wurtzite CoO(0001) with 5.7 bridging OH per nm² (a model of cobalt's native oxide) versus amorphous SiO2 with 4.1 OH per nm², initial uptake of tricarbonyl(trimethylenemethane)ruthenium after the inhibitor acetylacetone (enol) (100 Pa; a layer with a one-molecule gap in each cell wherever it stays), precursor at 10 Pa
functional: transition-state theory on rev-vdW-DF2//r2SCAN+rVV10 (no better than guessing on published processes)
remark: this method missed its lab check on sticking probabilities; first steps on ideal surfaces, not a film's selectivity; one patch of a glass that a learned potential made; the reference surface relaxed to a lower form; the slab has a lower form; this approach missed its lab check on selectivity; this method nearly closes the oxide's gap; uptake on oxidised Co may be too high
lg of the uptake rate on surface-oxidised Co relative to that on SiO2, at 150 °C: -1.0